| formula | symmetry | system | theory | index of refraction at 589 nm | birefringence (λ = 589 nm) |
|---|---|---|---|---|---|
| Bi2MgSe4 | R-3m | gap: HSE06, wavelength: 589, thickness: 500 | r2SCAN+rVV10 with independent particles and HSE06's gap, at 589 nm | 4.36 | 0.245 |
| tungsten tetrabromide oxide | I4 | gap: HSE06, wavelength: 589, thickness: 500 | r2SCAN+rVV10 with independent particles and HSE06's gap, at 589 nm | 3.56 | 1.301 |